{"formula": "Ni-In-Au-Sn compound Ni2InAuSn2", "sg": "P-4m2", "xc": "HISS", "density of states within about 0.2 eV of the Fermi level [states/eV per atom]": 0.352}
{"formula": "L12 VNi3", "xc": "PBEsol+DMFT", "largest lasting moment of a d shell in the paramagnet [μB]": 1.007, "largest instantaneous moment of a d shell [μB]": 2.086, "mass enhancement of the quasiparticles": 1.741}
{"formula": "Li2HgSnTe4 (lithium mercury tin telluride)", "sg": "I-42m", "xc": "Hartree-Fock", "computed band gap [eV]": 6.53}
{"formula": "InGa2P2As", "sg": "I-4m2", "case": "under an applied pressure of 1.5 GPa", "xc": "HSE12", "computed smallest direct gap [eV]": 2.000}
{"formula": "CuBiHfS4 (copper bismuth hafnium sulfide)", "sg": "Imma", "xc": "PBEsol", "remark": "without LO-TO splitting", "highest zone-center phonon [cm-1]": 347}
{"formula": "TiMo2Si2C5", "sg": "R3m", "case": "+2% biaxial strain parallel to (0001)", "xc": "HSE06", "density of states within about 0.2 eV of the Fermi level [states/eV per atom]": 0.318, "energy relative to the unstrained cell [meV/atom]": 11.49, "mean in-plane stress, positive in tension [GPa]": 7.730}
{"formula": "MgHgZn2Se4 (magnesium mercury zinc selenide)", "sg": "P-4m2", "case": "-4.5% biaxial strain parallel to (001)", "xc": "HSE06", "lattice constant a [Å]": 3.963, "lattice constant c [Å]": 12.46, "density [g/cm³]": 5.696, "mean distance to the nearest neighbour [Å]": 2.487, "shortest distance from Mg to its first shell of neighbours [Å]": 2.545, "longest distance from Mg to its first shell of neighbours [Å]": 2.545}
{"formula": "CuNb2S6 (copper niobium sulfide)", "sg": "P-1", "xc": "r²SCAN", "formation energy [eV/atom]": -0.71}
{"formula": "Mo2InGaO6 (molybdenum indium gallium oxide)", "sg": "Pm", "xc": "optPBE-vdW", "volume [Å³/atom]": 13.7}
{"formula": "Sc2C (scandium carbide)", "sg": "Pnnm", "xc": "PBEsol", "lattice constant a [Å]": 5.424, "lattice constant b [Å]": 5.487, "lattice constant c [Å]": 3.321, "density [g/cm³]": 3.425, "mean distance to the nearest neighbour [Å]": 2.280}
{"formula": "Ca4Cl3FAt4", "sg": "I-42m", "xc": "PET-MAD-S 1.6+D3(BJ) (machine-learned potential)", "remark": "doubtful: it relaxed to a cell whose proportions differ from the given one's by over 8%", "lowest optical phonon at the zone centre (negative if imaginary) [cm⁻¹]": -32.47}
{"formula": "ZrTiGe (zirconium titanium germanide)", "sg": "P-62m", "xc": "PBEsol", "remark": "without LO-TO splitting", "highest zone-center phonon [cm-1]": 309}
{"formula": "TiW", "sg": "Fd-3m", "case": "on the lattice of VW", "xc": "LDA", "density of states within about 0.2 eV of the Fermi level [states/eV per atom]": 1.325, "mean Fermi velocity [10⁵ m/s]": 4.709}
{"formula": "LiYOSe", "sg": "R3m", "xc": "PBEsol", "lowest optical phonon at the zone centre (negative if imaginary) [cm⁻¹]": 124.1, "mean electronic relative permittivity": 5.662, "long-wavelength refractive index (mean over directions)": 2.379, "birefringence (extraordinary less ordinary index)": -0.186}
{"formula": "TaPt", "sg": "Amm2", "xc": "AM05", "remark": "doubtful: it includes the strain energy of another functional's geometry", "formation energy [eV/atom]": -0.51}
{"formula": "HgPb2Cl4 (mercury lead chloride)", "sg": "C2/m", "xc": "HISS", "volume [Å³/atom]": 38.2}